Computed values

At the r²SCAN+U level, MnInVF₆ (C2, monoclinic) shows a bulk over shear modulus of 3.29, a longitudinal sound speed of 3.64 km/s, a transverse sound speed of 1.69 km/s, a mean sound speed of 1.91 km/s, a Debye temperature of 221 K and a minimum lattice thermal conductivity of 0.59 W/(m K). According to r²SCAN, Cu₃GaSe₄ (I4̄2m, tetragonal) (remark: metallic, and in good metals electrons carry most of the heat) has a bulk over shear modulus of 3.68, a longitudinal sound speed of 4.19 km/s, a transverse sound speed of 1.87 km/s, a mean sound speed of 2.11 km/s, a Debye temperature of 228 K and a minimum lattice thermal conductivity of 0.58 W/(m K).